DFT results

| formula | space group | case | theory | remark | result |
|---|---|---|---|---|---|
| monoclinic zirconium dioxide | No. 14 | oxygen interstitial adjacent to hydrogen in an interstitial position, charge 0, spin 1/2, about C1 symmetry, nucleus: H with 1 O at 0.97 Å and 1 Zr at 2.54 Å, part of the defect, 2.31 Å from the atom with the most spin | HSE06 | this charge is never the stable one | principal ¹H hyperfine value (smallest in size) 9.32 MHz; principal ¹H hyperfine value (middle in size) -21.9 MHz; principal ¹H hyperfine value (largest in size) -41.4 MHz |
| wurtzite AlN with Sc on 33.3% of the cation sites | - | stress-free, one quasi-random Al32Sc16N48 cell, uniform polarization reversal through the layered hexagonal structure | r²SCAN | - | spontaneous polarization (half the charge switched along c) 111.3 μC/cm² |
| SiOCH, modeled as methylated amorphous SiO<sub>2</sub> with 2.8 Si-CH<sub>3</sub> and 1.4 OH per nm² | - | methoxo(methyl)bis(methylcyclopentadienyl)hafnium adsorbed, supercell area of 1.45 nm² | r²SCAN+rVV10 | not checked against measurements; one patch of a glass that a learned potential made; the slab may have a lower form | molecular adsorption energy (negative if bound) -1.08 eV |
| isolated neutral K–Ir diatomic system | - | head-on approach along the lowest potential curve found, at the stated c.m. energy | scalar-relativistic MP2 | not checked against measurements; lacks spin-orbit coupling, which matters here | distance of closest approach (at 1 eV) 1.819 Å; distance of closest approach (at 30 eV) 1.318 Å; distance of closest approach (at 100 eV) 1.066 Å |
| amorphous TiO<sub>2</sub> network | - | reaction Ti-O + NH3 → Ti-NH2 + H-O of one molecule with one Ti-O bond, single typical site: bond length 1.82 Å, Ti under attack with 5 O neighbors, departing O with 2 Ti neighbors and a bond angle of 146° | r²SCAN+rVV10 | a learned potential made the glass | computed gap of the cell at Γ (before the molecule comes) 3.00 eV; computed gap of the cell at Γ (with the molecule beside it, before it reacts) 2.78 eV |
| Ge (Fd-3m) with Al on 0.463% of the Ge sites (2.0×10²⁰ cm⁻³) | - | periodic array of neutral dopants, at the undoped r2SCAN lattice, no spin-orbit coupling, conduction band edge taken at L | r²SCAN | not checked against measurements | shift of the valence band edge on doping (aligned at the host's cores) 0.026 eV; spectral weight kept by the valence band edge 99 %; share of the valence band edge on Al 0.5 %; shift of the conduction band edge on doping (aligned at the host's cores) 0.022 eV; spectral weight kept by the conduction band edge 99 %; share of the conduction band edge on Al 0.2 % |
| amorphous indium gallium zinc oxide with an atomic ratio of In:Ga:Zn = 2:1:1 | - | O atom (bonded to 2 In and 1 Ga; 3.96 Å from the defect) at interstitial H (charge -1; as H on metal; nearest metals Zn at 1.7 Å, In at 2.0 Å, Ga at 2.7 Å, In at 3.2 Å and In at 3.3 Å) | HSE06 on r²SCAN geometries | such values missed their lab check; a learned potential made the glass; usually not the lowest form at this charge | quadrupole coupling C_Q of ¹⁷O 5.25 MHz |
| Co(0001) with 4.8 Br/nm² on the terrace | - | etch step *CoBr + *Br → CoBr2(g) (the Co is an adatom, and takes Br from the terrace), cell area 0.84 nm² | rev-vdW-DF2//r²SCAN+rVV10 | not checked against measurements; the open-shell product is less sure | overall barrier (largest rise from any state to a later one, desorption included) 3.07 eV |